crystal & theory & result \\
\hline
Ta_W–H_ad defect pair in a free-standing trigonal-prismatic (2H) WSe₂ monolayer & r²SCAN+rVV10 & most stable charge state for E_F at midgap 0.00 e \\
Si substitutional at the S site of freestanding single-layer 2H-WS₂ & rev-vdW-DF2 & most stable charge state for E_F at midgap -1 e \\
C_S + V_S pair on opposite faces of a free-standing 2H-MoS₂ monolayer & HSE06 & most stable charge state for E_F at midgap 0.00 e; q_max (stable charge states) 0.00 e; minimum stable charge state -1 e \\